{"formula": "free-standing (11-20) film of 3 cation layers cut from hexagonal (P-3m1) La2O3", "case": "indexing cell: 3.9 × 3.9 × 6.1 Å, adsorbates: none", "xc": "LDA on r²SCAN+rVV10 geometries", "remark": "not checked against measurements", "surface formation energy (mean of both faces) [J/m2]": 1.21, "energy relative to the bulk hexagonal (P-3m1) phase [meV per cation]": 1041.7, "magnitude of the vacuum potential step across the slab [eV]": 0.01}
{"formula": "a-SiO₂ (4.1 OH/nm²)", "case": "(1-ethyl-1,4-cyclohexadiene)(ethylbenzene)ruthenium adsorbed on a full inhibitor layer of (dimethylamino)trimethylsilane (bound by SiMe3(NMe2) + H* → SiC3H9* + C2H7N; 2.8 per nm²), less one molecule per cell,, 1.45 nm² supercell, gas pressure 10 Pa", "xc": "transition-state theory on rev-vdW-DF2//r²SCAN+rVV10", "remark": "not checked against measurements; one patch of a glass that a learned potential made; the slab has a lower form; with estimated vibrations", "log10 of the equilibrium fractional coverage by the intact molecule at 250 °C, ignoring reactions": -8.6}
{"formula": "amorphous SiBCN with 8% H (modelled as Si28B24N54C8H10)", "case": "one Ne atom, at one cell's bottleneck, in a ring of 7 Si, 2 B and 9 N atoms, centred 1.73 Å from the nearest atom of the undisturbed glass, closest contact Ne to H 1.84 Å, at the transition state", "xc": "r²SCAN+rVV10", "remark": "the glass is a bond-switching model; the top is approximate, as no saddle converged", "harmonic wavenumber ν̃ of the highest-frequency guest mode in a rigid glass matrix [cm-1]": 240, "2nd highest harmonic normal-mode frequency of the gas species with the glass network fixed [cm-1]": 80}
{"formula": "the gas-phase dissociative ionization e⁻ + V(SiH3)Cl3 → V(SiH3)Cl2 + Cl⁺ + 2 e⁻", "xc": "B2GP-PLYP-D3(BJ)//ωB97X-D3(BJ)", "remark": "not checked against measurements; spin-contaminated", "reaction threshold energy from thermochemistry at 0 K [eV]": 16.31}
{"formula": "gas-phase protolysis Ru(C2H5)Cp(CO)2 + HN(CH3)2 → Ru(N(CH3)2)Cp(CO)2 + C2H6", "xc": "transition-state theory with Eckart tunneling on ωB97M-V//ωB97X-D3(BJ)", "remark": "this method missed its lab check on rates", "log10 rate constant (cm3 molecule-1 s-1, 100 °C, high-P limit)": -46.3, "log10 rate constant (cm3 molecule-1 s-1, 200 °C, high-P limit)": -39.9, "log10 rate constant (cm3 molecule-1 s-1, 300 °C, high-P limit)": -35.6, "log10 rate constant (cm3 molecule-1 s-1, 400 °C, high-P limit)": -32.5}
{"formula": "Mo(110)-(2×1) with 0.5 ML of O in threefold hollow sites", "case": "surface Mo atom (bonded to O and 10 Mo, and to N of the adsorbate; 0.9 Å below the adsorbate-free surface's top heavy atom) beside reacted Ta(NMe2)5 (split into C8H24N4Ta (on Mo and O) and C2H6N (on Mo)), coverage 0.89 × 10¹⁴ cm⁻²", "xc": "PBEsol ΔSCF on r²SCAN+rVV10 geometries", "remark": "its lab check passed, but had no case like this; other products may be lower", "Mo 3d5/2 core-level binding energy (CLBE, Fermi-level reference, aligned to one measured peak) [eV]": 228.11, "ΔEB(Mo 3d5/2) relative to the substrate line [eV]": 0.21}
{"formula": "O_i in a-In-Ga-Zn-O (In:Ga:Zn = 1:4:1)", "case": "at a site where it rests at charge 0 as a peroxide ion, with O bonded to Ga at 2.03 Å, Ga at 2.10 Å, and O bonded to Zn at 2.03 Å, In at 2.17 Å, In at 2.25 Å, Fermi level at the conduction band minimum, against ½O2", "xc": "DFT-r2SCAN", "remark": "a learned potential made the glass; not checked against measurements, and a related check on crystals missed; one site in one model", "E_f (q = 0) [eV]": 0.76, "E_f (q = -2) [eV]": -1.83}
{"formula": "6-atom Ti cluster on the bare α-Al₂O₃(0001) surface", "case": "unreacted with the surface", "xc": "r²SCAN+rVV10", "remark": "this method missed its lab check; the program warned about an electronic state; the flat form isn't level", "energy of the heaped or upright form less the flat-lying form [eV]": -0.01}
{"formula": "Pbcn ZrO₂ (011) slab in vacuum (8 cation layers)", "case": "indexing cell 5.0 Å × 5.6 Å × 5.2 Å, H₂O uptake of 3 per 38 Å² per side", "xc": "one-shot HSE06 on r²SCAN+rVV10 orbitals and geometries", "remark": "not checked against measurements; the Pbcn crystal isn't quite a minimum; sensitive to the arrangement of H; the k-mesh can miss a band edge", "IE (higher-E_vac face) [eV]": 7.42, "E_vac − E_VBM at the surface with the lower E_vac [eV]": 6.89, "higher-vacuum-level-side electron affinity [eV]": 1.45, "depth of the conduction band minimum below the lower of the two surface vacuum levels [eV]": 0.93, "calculated band gap (counting any surface states) [eV]": 5.96}
{"formula": "amorphous Si₃N₄ with one added Ir atom", "case": "q = -1, average of the lowest-energy sites of the cells", "xc": "DFT-r2SCAN", "remark": "a learned potential made the glass; the guest binds to a flaw of the glass in some cells", "QB(Ir) [e]": -0.87, "spin moment of the whole cell (N↑ − N↓) [Bohr magnetons]": 0}
{"formula": "polar orthorhombic HfO₂ (space group Pca2_1) with 6.25% of the cations replaced by Y and 3.12% of the anions replaced by F", "case": "zero external stress, one special quasi-random Hf₃₀Y₂O₆₂F₂ cell, domain-wall-free switching with interchange of the spacer and polar layers", "xc": "r²SCAN+rVV10", "mean anion displacement relative to the cations [Å]": 0.560, "effective anion charge averaged over the switching path [e]": -1.91}
{"formula": "α-Ti₃SiC₂", "xc": "DFT-PBEsol", "a [Å]": 3.0419, "c lattice constant [Å]": 17.5829, "lab value": "a = 3.068 Å"}
{"formula": "the reaction SiH2Cl2* → SiHCl2* + H* on Si-terminated CoSi2(111) precovered with 16.1 Si per nm²", "case": "1.12 nm² cell", "xc": "rev-vdW-DF2", "remark": "this method missed its lab check on clean surfaces' barriers; the clean surface's value is doubtful; it binds differently on the clean surface", "TS energy shift, covered minus clean surface, gas-referenced [eV]": 0.29}
{"formula": "H interstitial near the o-Hf₀.₅Zr₀.₅O₂(100)/a-SiO₂ interface", "case": "distance to interface 2 = 2.7 Å, in a-SiO₂, CN(O) = 1 at q = +1, CN(Si) = 1 and CN(Zr) = 1 at q = -1", "xc": "DFT-HSE06", "remark": "one site in one model; shallow levels aren't counted; its depth differs with its charge", "favored charge state at EF = EV of orthorhombic Hf₀.₅Zr₀.₅O₂ [e]": 1, "lowest-energy charge state with the Fermi level at the conduction-band minimum of orthorhombic Hf₀.₅Zr₀.₅O₂ [e]": -1}
{"formula": "one cesium atom on free-standing graphene with a six-atom hole (one ring) whose 6 rim atoms each carry one hydrogen atom", "xc": "rev-vdW-DF2 on r²SCAN+rVV10 geometries", "remark": "not checked against measurements", "penetration barrier through the sheet from the landing site [eV]": 3.18}
{"formula": "3C-SiC", "case": "substitutional Rh on the Si site, charge +1, defect conc. 1E20 cm-3, w/o free-carrier scattering", "xc": "r²SCAN + T-matrix and Boltzmann transport", "remark": "this method missed its lab check on dopants that give free carriers; the defect's scattering is probably a little low; may not be converged in the phonon mesh", "reduction in lattice thermal conductivity at room temperature [%]": 57, "defect contribution to the thermal resistivity at room temperature [m K/kW]": 2.6}
{"formula": "B19 IrMo", "xc": "RPBE + Boltzmann transport", "remark": "the same calculation in r2SCAN missed its lab check; the phonons aren't converged", "λa at 295 K, electron mean free path from (ρλ)_a/ρph,a [nm]": 5.67, "λb at 295 K, electron mean free path from (ρλ)_b/ρph,b [nm]": 5.39, "c-axis electron mean free path at 295 K, ρλ/ρph [nm]": 7.16, "current-weighted average electronic mean free path in the a direction at 295 K [nm]": 7.01, "b-axis electron mean free path at 295 K (current-weighted average) [nm]": 6.50, "c-axis electron mean free path at 295 K (current-weighted average) [nm]": 7.77}
{"formula": "amorphous WO₃ with 4.1 OH/nm² (model of the native oxide on W)", "case": "reaction O-H* + hexyne → O-(hexyne·H)* (hexyne = 3-hexyne), in-plane cell area 1.46 nm²", "xc": "HSE06-D3(BJ)//r²SCAN+rVV10", "remark": "not checked against measurements; one patch of a glass that a learned potential made", "annealed-surface reaction energy, separated reactants to adsorbed products [eV]": -1.91}
{"formula": "Si(100)(2×1)-F, one F atop each dimer atom", "case": "etch step (*Si)2(*SiF)SiF + H(g) → (*Si)(*SiF)SiHF + *Si• (H• breaking the Si-Si back bond), 1.18 nm² slab cell", "xc": "HSE06-D3(BJ)//r²SCAN+rVV10 with a CCSD(T) cluster correction", "remark": "not checked against measurements", "energy of the product relative to the separated reactants [eV]": -1.02}
{"formula": "bare (1̄11) surface of monoclinic HfO₂", "case": "N atom (in C2H6N; bonded to 2 C, and to Hf of the surface) of reacted SiMe2(NMe2)2 (split into C4H12NSi (on Hf and O) and C2H6N (on Hf)), coverage 0.76 × 10¹⁴ cm⁻²", "xc": "PBEsol ΔSCF on r²SCAN+rVV10 geometries", "remark": "not checked against measurements; other products may be lower", "change in N 1s binding energy from that of N bonded to one Si and 2 C in bis(dimethylamino)dimethylsilane vapour [eV]": -1.24}
{"formula": "CH₃CH₂CHC* on Ir(111)", "xc": "RPBE//rev-vdW-DF2", "remark": "the same calculation in rev-vdW-DF2 missed its lab check", "E_f (vs. CH₄(g), H₂(g)) [eV]": 3.63}
{"formula": "wet-etch step in which HF(aq) with HCl(aq) cleaves the Si-Si bond of Si(OH)₃-SiH₃ (cluster model of Si)", "case": "3 additional explicit water molecules, 1 M preassociated etchant, associative pathway", "xc": "ωB97M-V/C-PCM//B3LYP-D4", "remark": "this method missed its lab check; the change with temperature is unreliable", "log10 k (Eyring, per bond, k in s⁻¹, 80 °C, 1 M preassociated etchant)": -4.5}
{"formula": "clean Co(0001) surface", "case": "reaction [C5H7O2]* + Ru(tmm)(CO)3 → [C5H7O2]Ru(tmm)(CO)2* + CO (Ru(tmm)(CO)3 = tricarbonyl(trimethylenemethane)ruthenium) at a full inhibitor layer of acetylacetone (enol) (bound by Hacac → C5H7O2* + ½ H2; 2.7 per nm²), 1.47 nm² supercell, gas pressure 10 Pa", "xc": "transition-state theory on optB88-vdW//r²SCAN+rVV10", "remark": "not checked against measurements; an unconfirmed saddle; with estimated vibrations", "log10 k_fwd (k_fwd in s⁻¹, adsorbed reactant) at 250 °C": -4.5}
{"formula": "Hf₀.₅Zr₀.₅O₂ (polar orthorhombic Pca2₁) doped with Ca on 3.12% of the cation sublattice and charge-balanced by vacancies on 1.56% of O sites", "case": "coherently strained (111) film, +1% biaxial, disorder represented by one Zr₁₆Hf₁₅CaO₆₃ quasirandom cell, single ferroelectric domain, 1-axis long, 3-axis parallel to the fluorite-referenced polarization", "xc": "DFT-PBEsol", "remark": "not checked against measurements", "stiffness coefficient C44 [GPa]": 78, "stiffness coefficient C55 [GPa]": 73, "stiffness coefficient C66 [GPa]": 107}
{"formula": "reaction IrCp(CO)2* → Ir(CO)2* + (Cp)* on Si-terminated IrSi(011) (axes b < a < c)", "xc": "optB88-vdW//rev-vdW-DF2", "remark": "this method puts whole depositions too far uphill", "reaction energy E_rxn, non-interacting separate adsorbates [eV]": -1.09}
{"formula": "melt-quenched amorphous InGaZnO₄ (quench rate 3 K/ps)", "case": "O atom (neighbours Ga at 1.82 Å (which has 4 O), Zn at 1.89 Å (3 O), In at 2.23 Å (6 O); 2.67 Å from the defect) at an O vacancy (charge 0; the missing O was bonded to 1 Ga and 2 Zn; nearest metals Zn at 1.5 Å, Ga at 1.7 Å, Zn at 1.9 Å, Zn at 3.2 Å and Zn at 3.5 Å)", "xc": "DFT-r2SCAN", "remark": "not checked against measurements; a learned potential made the glass; with the core hole its sign may differ", "ΔEB(O 1s, initial state) with respect to the pristine-film O average [eV]": -0.13, "initial-state contribution to the O 1s binding energy shift, referenced to the same atom with no defect present [eV]": 0.32}
{"formula": "amorphous oxide with a metal composition of In:Ga:Zn = 4:1:1", "case": "102 O atoms, pristine, quenched model 1", "xc": "DFT-r2SCAN", "remark": "not checked against measurements; a learned potential made the glass", "site-averaged O 1s binding energy shift ΔEB without final-state effects for the 12 atoms with a first coordination shell of 2 In and 1 Ga, relative to the overall O average [eV]": -0.22, "site-averaged O 1s binding energy shift ΔEB without final-state effects for the 4 atoms with a first coordination shell of 2 In and 2 Ga, relative to the overall O average [eV]": 0.40, "average initial-state O 1s binding energy shift of the 5 atoms coordinated by 2 In, 1 Ga and 1 Zn relative to the overall O average [eV]": 0.00, "site-averaged O 1s binding energy shift ΔEB without final-state effects for the 4 atoms with a first coordination shell of 2 In and 1 Zn, relative to the overall O average [eV]": -0.46, "site-averaged O 1s binding energy shift ΔEB without final-state effects for the 5 atoms with a first coordination shell of 2 In and 2 Zn, relative to the overall O average [eV]": 0.20, "average initial-state chemical shift in O 1s binding energy for the 19 sites that are 3-fold coordinated by indium, referenced to the mean over all oxygen sites [eV]": -0.23}
{"formula": "alpha-GaN", "case": "Pt interstitial, net magnetization 1 μB (q = +1), 0 μB (q = 0)", "xc": "DFT-r2SCAN", "remark": "such barriers missed their lab check, and real ones can be far lower", "Eb,n (classical, CC diagram, q = +1 before capture) [eV]": 0.66, "Eb (Marcus), electron capture, q = +1 [eV]": 0.63, "Marcus-theory energy barrier to hole capture, initial charge 0 [eV]": 0.02}
{"formula": "aqueous cleavage of the Si-Si bond of Si(OH)-Si at a corner of a ten-atom cage cut from silicon and capped with H, as on a (111) face (a cluster model of silicon) by HF", "case": "3 additional explicit water molecules, 1 M etchant, associative mechanism", "xc": "r²SCAN-D4/SMD//B3LYP-D4", "remark": "this method missed its lab check; the change with temperature is unreliable; rough, as its top isn't a saddle", "decadic logarithm of the Eyring–Polanyi rate per bond in s⁻¹ at 80 °C with etchant at 1 mol dm⁻³": -1.4}
{"formula": "bare W(110)", "case": "ordered monolayer of the phosphonic acid C10H6F17O3P (R-PO(OH)2 → RPO3H* + ½ H2, R = 1H,1H,2H,2H-perfluorodecyl), 2.83 molecules per nm², 1 per cell", "xc": "rev-vdW-DF2", "remark": "this kind of calculation missed its lab check; such tilts were far too large", "tail-group tilt (from surface normal) [deg]": 48}
{"formula": "gas-phase dissociative ionization e⁻ + BCl3(thf) → BCl2(thf) + Cl⁺ + 2 e⁻", "case": "thf: tetrahydrofuran", "xc": "B2GP-PLYP-D3(BJ)//ωB97X-D3(BJ)", "remark": "not checked against measurements", "reaction threshold energy from thermochemistry at 0 K [eV]": 17.84}
{"formula": "splitting of Mo(PF₃)₂* into Mo(PF₃)* and PF₃* on the tetragonal MoSi₂(112) surface with silicon as the outermost layer", "xc": "harmonic transition-state theory on r²SCAN+rVV10//rev-vdW-DF2", "remark": "the same calculation in rev-vdW-DF2 missed its lab check on barriers", "log10 of the forward rate constant in s⁻¹ at 200 °C": -2.6, "log10 of the forward rate constant in s⁻¹ at 300 °C": 0.3, "log10 of the forward rate constant in s⁻¹ at 400 °C": 2.4, "log10 of the backward rate constant in site⁻¹ s⁻¹ at 300 °C and unit coverages": 12.3}